Simulation summary

Calculations on Al₂In₂CaBaTe₈ (P422) with MACE-MPA-0 (machine-learned potential) yield an energy of formation of -0.81 eV per atom.
Calculations on Ag₄OBrI (I4mm) with LDA yield a density of states within about 0.2 eV of the Fermi level of 0.309 states/eV per atom.
With PBEsol, we obtain for Pd₂La₂GeAs (P6̄m2) (at 1 GPa) a lowest optical phonon at the zone centre (negative if imaginary) of 11.32 cm⁻¹.
Calculations on BaB₂HfO₆ (R3̄) with PBEsol (remark: without LO-TO splitting) yield a top optical phonon of 1249 cm⁻¹.